Calculated properties

Formula  Case  Theory  Result
gas-phase oxidative addition Rh(EtCp)(CO) + H2O → RhH(EtCp)(OH)(CO)  -  ωB97X-D3(BJ)  Hirshfeld charge on the Rh in the first reactant 0.21 e; O-H distance (reacting bond in the second reactant) 0.96 Å; O-H Mayer bond order (reacting bond in the second reactant) 1.00; Hirshfeld charge on the O in the second reactant -0.33 e
gas-phase oxidative addition Rh(EtCp)(CO) + HI → RhH(EtCp)I(CO)  -  ωB97X-D3(BJ)  Hirshfeld charge on the Rh in the first reactant 0.21 e; I-H distance (reacting bond in the second reactant) 1.61 Å; I-H Mayer bond order (reacting bond in the second reactant) 0.99; Hirshfeld charge on the I in the second reactant -0.06 e
gas-phase oxidative addition of N2H4 to Rh(Me-amd)(CO)2, giving Rh(Me-amd)(NH2)2(CO)2  Me-amd: N,N'-dimethylacetamidinate  ωB97X-D3(BJ)  Hirshfeld charge on the Rh in the first reactant 0.22 e; N-N distance (reacting bond in the second reactant) 1.42 Å; N-N Mayer bond order (reacting bond in the second reactant) 1.08; Hirshfeld charge on the N at the reaction site in the second reactant -0.23 e
gas-phase oxidative addition Rh(C2H4)Cp + GeH4 → RhH(C2H4)(GeH3)Cp  -  ωB97X-D3(BJ)  Hirshfeld charge on the Rh in the first reactant 0.31 e; Ge-H distance (reacting bond in the second reactant) 1.53 Å; Ge-H Mayer bond order (reacting bond in the second reactant) 0.96; Hirshfeld charge on the Ge in the second reactant 0.24 e